DFT results

compound	system	method	Ti-H distance (bond that the reaction forms) [Å]	Ti-H Mayer bond order (bond that the reaction forms)
product complex of the gas-phase ligand exchange WH2Cp2 + TiCl4 → WHCp2Cl + TiHCl3	S = 0	ωB97X-D3(BJ)	1.64	0.90